First-principles data

rhombohedral La2MnIr3 in R-3m, rhombohedral by HSE06 => mean density of states in a window of roughly ±0.4 eV centred on EF 0.486 states/eV per atom, spin polarization ratio near the Fermi energy 4.63 %, largest single-site spin moment (m_max) 4.164 μ_B
Y2SnC in R-3m by PBEsol => mean density of states in a window of roughly ±0.4 eV centred on EF 0.364 states/eV per atom
monoclinic TiWNi2Si2 in P2_1/m, monoclinic by v2-sregTM => mean density of states in a window of roughly ±0.4 eV centred on EF 0.615 states/eV per atom
UCoGa5 in P4/mmm by TM => mean density of states in a window of roughly ±0.4 eV centred on EF 0.878 states/eV per atom
rhombohedral CaPdCuGa in R3m, rhombohedral, neutral Pd on the Ca site, periodic cell with 32 atoms by PBEsol => mean density of states in a window of roughly ±0.4 eV centred on EF 0.423 states/eV per atom
tetragonal Hf6TiN7 in I4/mmm, tetragonal by r2SCAN+SOC => mean density of states in a window of roughly ±0.4 eV centred on EF 0.327 states/eV per atom
trigonal La6RhSb2 in P31m, trigonal, neutral N at an interstitial site, periodic cell with 27 atoms by vdW-DF-cx => mean density of states in a window of roughly ±0.4 eV centred on EF 1.062 states/eV per atom
Hf3RhCoCuAl3 in P-6 by r2SCAN+SOC => mean density of states in a window of roughly ±0.4 eV centred on EF 0.377 states/eV per atom
cubic Fr2KAgF6 in Fm-3m, cubic, neutral F-site vacancy, periodic cell with 30 atoms by SG4 => mean density of states in a window of roughly ±0.4 eV centred on EF 0.455 states/eV per atom
tetragonal WCoGe2Si2 in P4/mmm, tetragonal, neutral W on the Ge site, periodic cell with 24 atoms by HSE12s => mean density of states in a window of roughly ±0.4 eV centred on EF 0.213 states/eV per atom
tetragonal Ni12Sn3Sb in P4/mmm, tetragonal by AM05 => mean density of states in a window of roughly ±0.4 eV centred on EF 0.623 states/eV per atom
MnRhSi in Pnma, Ni substituting for Rh, 25% Ni by LDA => mean density of states in a window of roughly ±0.4 eV centred on EF 0.701 states/eV per atom, spin polarization ratio near the Fermi energy -20.13 %, net μ_spin per cell 11.54 μ_B, largest single-site spin moment (m_max) 2.896 μ_B
tetragonal Mo5RuAl2 in P-4m2, tetragonal, Ge-for-Al substitution, substitution level 1/8 by PBEsol => mean density of states in a window of roughly ±0.4 eV centred on EF 0.574 states/eV per atom
tetragonal Ni5GeSi in P4/mmm, tetragonal by HSEsol => mean density of states in a window of roughly ±0.4 eV centred on EF 0.193 states/eV per atom
Nb2S in C2/m, Se substituting for S (site 1 of 2), 1 in 12 by optB88-vdW => mean density of states in a window of roughly ±0.4 eV centred on EF 0.592 states/eV per atom
Zr2Nb2Pd in I4/mmm, neutral Zr vacancy, 25-atom cell by mBEEF => mean density of states in a window of roughly ±0.4 eV centred on EF 0.926 states/eV per atom
orthorhombic YLuLa6O2 in Pmma, orthorhombic by PBEsol => mean density of states in a window of roughly ±0.4 eV centred on EF 0.945 states/eV per atom
β-W-type Nb3In by HSE06 => mean density of states in a window of roughly ±0.4 eV centred on EF 1.048 states/eV per atom
cubic CrCo7 in Fm-3m, cubic by r2SCAN+rVV10 => mean density of states in a window of roughly ±0.4 eV centred on EF 0.901 states/eV per atom, spin polarization ratio near the Fermi energy -7.66 %, largest single-site spin moment (m_max) 2.236 μ_B
tetragonal Mn6ZnGeN2 in P4/mmm, tetragonal, neutral N-site vacancy, periodic cell with 40 atoms by PBEsol => mean density of states in a window of roughly ±0.4 eV centred on EF 0.817 states/eV per atom, spin polarization ratio near the Fermi energy -16.35 %, net μ_spin per cell 28.99 μ_B, largest single-site spin moment (m_max) 1.619 μ_B
tetragonal Ti2MnIr2CoAl2 in P-4m2, tetragonal by r2SCAN (remark: doubtful) => mean density of states in a window of roughly ±0.4 eV centred on EF 0.355 states/eV per atom, largest single-site spin moment (m_max) 1.501 μ_B
cubic UNi4Zn in F-43m, cubic, Hf-for-U substitution, substitution level 1/4 by r2SCAN => mean density of states in a window of roughly ±0.4 eV centred on EF 0.977 states/eV per atom
rhombohedral BaRh2Sb in R-3m, rhombohedral, Si-for-Sb substitution, substitution level 1/8 by PBEsol => mean density of states in a window of roughly ±0.4 eV centred on EF 0.514 states/eV per atom
tetragonal Zr2NbPt9 in P4/mmm, tetragonal, neutral Nb on the Zr site, periodic cell with 24 atoms by HSE06 => mean density of states in a window of roughly ±0.4 eV centred on EF 0.612 states/eV per atom
2H-NbSe2 in P63/mmc, Cr substituting for Nb, 1 in 8 by rVV10 (remark: doubtful: the cells may be in different spin or electronic states, so their differences needn't come from the stated change) => mean density of states in a window of roughly ±0.4 eV centred on EF 0.569 states/eV per atom, spin polarization ratio near the Fermi energy -19.95 %, net μ_spin per cell 4.724 μ_B
rhombohedral Ti2WCo9 in R3m, rhombohedral, neutral Ti on the Co site (site 2 of 3), periodic cell with 36 atoms by HSE06 => mean density of states in a window of roughly ±0.4 eV centred on EF 0.374 states/eV per atom
hexagonal HfTaB4 in P6/mmm, hexagonal by r2SCAN (remark: doubtful) => mean density of states in a window of roughly ±0.4 eV centred on EF 0.228 states/eV per atom
monoclinic CoAlSi in P2_1/m, monoclinic, neutral Si-site vacancy, periodic cell with 36 atoms by r2SCAN (remark: doubtful: the average over energy may be far from the value at the Fermi level itself, and can even change the other way) => mean density of states in a window of roughly ±0.4 eV centred on EF 0.383 states/eV per atom
TiNbCo4Al2 in P-4m2 by HSE06 => mean density of states in a window of roughly ±0.4 eV centred on EF 0.574 states/eV per atom
monoclinic LaZrTe3 in C2/m, monoclinic by r2SCAN => mean density of states in a window of roughly ±0.4 eV centred on EF 0.524 states/eV per atom
cubic VRu2Zn in Fm-3m, cubic, neutral Ru-site vacancy, periodic cell with 32 atoms by PBEsol => mean density of states in a window of roughly ±0.4 eV centred on EF 0.813 states/eV per atom
cubic Bi2Pd in Pa-3, cubic, neutral Pd on the Bi site, periodic cell with 24 atoms by r2SCAN => mean density of states in a window of roughly ±0.4 eV centred on EF 0.482 states/eV per atom